{"formula": "transition structure of the aqueous acid hydrolysis (H3O⁺) of Mo-O in the MoO2(OH)-OMoO2OH model cluster of MoO3", "case": "no further explicit waters, etchant at 1 mol/L, hydrolysis; at this point: Mo-O breaks", "xc": "B3LYP-D4/C-PCM", "Mo-O distance (bond to the leaving group) [Å]": 2.993, "magnitude of the imaginary frequency [cm-1]": 31}
{"formula": "the first transition state in the aqueous cleavage of the Mo-O bond of MoO2(OH)-OMoO2OH (a cluster model of MoO3) by F⁻", "case": "1 further explicit water, etchant at 1 mol/L, a path on which the metal first binds the new group; at this point: Mo-F forms and H transfer", "xc": "B3LYP-D4/C-PCM", "Mo-O distance (bond to the leaving group) [Å]": 1.869, "magnitude of the imaginary frequency [cm-1]": 131, "Mo-F distance (forming bond) [Å]": 2.412, "angle between the forming bond and the bond to the leaving group [degrees]": 79}